DFT results

With binary-encounter-Bethe (BEB) theory on Hartree-Fock orbitals with an ωB97M-V threshold, we obtain for gaseous CF2=C=CF2 (name: tetrafluoroallene) (remark: not checked against measurements) an E(σ_max) for electron-impact ionization of 109 eV.
Calculations on the gas-phase reaction SiMe3(OEt) + H2O → SiMe3(OH) + EtOH with ωB97M-V//PBE0-D3(BJ) (remark: not checked against measurements; the barrier from the reactants' complex may be much higher) yield a one-step enthalpic barrier at 298 K, measured from the isolated reactants of 120.4 kJ mol⁻¹, a single-step Gibbs energy of the transition state relative to separated reactants at 298 K and 1 bar of 168 kJ mol⁻¹, a single-step Gibbs energy of the transition state relative to separated reactants at 500 K and 1 bar of 201 kJ mol⁻¹ and a single-step Gibbs energy of the transition state relative to separated reactants at 700 K and 1 bar of 234 kJ mol⁻¹.
With PBEsol on r2SCAN+rVV10 geometries, we obtain for the Gd_Hf point defect in Pca21-HfO2, located at the 90° domain wall (head-to-tail configuration, wall plane (011)) (defect on the (0, 0, 0) site of the non-polar parent cell, charge state -1, twinned by (a,c,b) so that b and c interchange, 74 Å² of domain-wall area per defect) (remark: not checked against measurements; the periodic cell distorts the wall's potential step; the wall slides freely from some places; uncorrected for its images' field, which can attract the wall) a defect–domain-wall binding energy (positive = attractive) of 0.037 eV.
Calculations on the gas-phase reaction AlMeCl2 + H2O → AlMeCl(OH) + HCl with transition-state theory on ωB97M-V (remark: not checked against measurements; the saddle lies below the separated products; the reactants first form a complex; the barrier from the reactants' complex may be much higher) yield a common logarithm of the pseudo-unimolecular rate constant in s⁻¹ at 200 °C with the co-reactant at 100 Pa of 3.3, a common logarithm of the pseudo-unimolecular rate constant in s⁻¹ at 300 °C with the co-reactant at 100 Pa of 3.2 and a common logarithm of the pseudo-unimolecular rate constant in s⁻¹ at 400 °C with the co-reactant at 100 Pa of 3.1.
With r2SCAN+rVV10//rev-vdW-DF2, we obtain for the reaction CHCHCHC* + O* → CCHCHC* + OH* on the Mo(110) surface (remark: not checked against measurements) a reaction energy relative to isolated adsorbed species, without coadsorbate interactions of 0.79 eV.
Calculations on one platinum atom on an unsupported 1T-phase ZrS2 monolayer with one sulfur vacancy on the upper side (adsorption from the upper side, relaxed) with r2SCAN+rVV10 yield a Bader partial charge of platinum of -0.91 e, a m_Hirshfeld(Pt) of 0.00 μ_B, a total magnetization of 0 μ_B and a r_min(Pt–Zr) of 2.64 Å.
Calculations on adsorption system of C2H6 on hydroxylated Al2O3(0001) (α phase), 15.3 bridging OH nm^-2 (molecularly adsorbed at 0.73 per nm²) with HSE06-D3//r2SCAN+rVV10 (remark: not checked against measurements) yield an adsorption energy E_ads (negative = exothermic) of -0.30 eV.
Calculations on Al/Rh-terminated RhAl(110) with adsorbed CH3C with RPBE//rev-vdW-DF2 (remark: the same calculation in rev-vdW-DF2 missed its lab check) yield a formation energy relative to CH4(g) and H2(g) of 2.78 eV.
With transition-state theory on optB88-vdW//r2SCAN+rVV10, we obtain for tetrakis(dimethylamido)molybdenum adsorbed on methylated a-SiO2 representing SiOCH, with surface densities of 2.8 nm⁻² for Si-CH3 and 1.4 nm⁻² for OH (1.45 nm² surface unit cell) (remark: not checked against measurements; one patch of a glass that a learned potential made; the slab may have a lower form) an Arrhenius activation energy of molecular desorption at 250 °C of 1.06 eV, a lg(k_des/s⁻¹), molecular desorption, T = 150 °C of 5.9, a lg(k_des/s⁻¹), molecular desorption, T = 250 °C of 8.3, a lg(k_des/s⁻¹), molecular desorption, T = 350 °C of 9.9 and a lg(k_des/s⁻¹), molecular desorption, T = 450 °C of 11.1.
With r²SCAN, we obtain for Er_Ga in hexagonal GaN (charge state q = 0) an Er off-centering distance d_off of 0.05 Å.
With r2SCAN+rVV10 on rev-vdW-DF2 geometries, we obtain for an ordered monolayer of the thiol C12H23F3S (R-SH → RS* + H*, R = 12,12,12-trifluorododecyl, H* on a surface anion) on adsorbate-free monoclinic WO3(001) surface (grafting density 1.84 molecules/nm², 1 per simulation cell) (remark: not checked against measurements; protons moved, so the layer isn't quite the equation's product) a SAM formation energy per molecule vs the unfunctionalized surface and gas-phase precursor (negative if exothermic) of -1.94 eV.
With rev-vdW-DF2, we obtain for SiHBr2(ads) → SiBr2(ads) + H(ads) on Si-terminated TaSi2(10-12) (remark: not checked against measurements) a reaction energy relative to isolated adsorbed species, without coadsorbate interactions of -0.12 eV.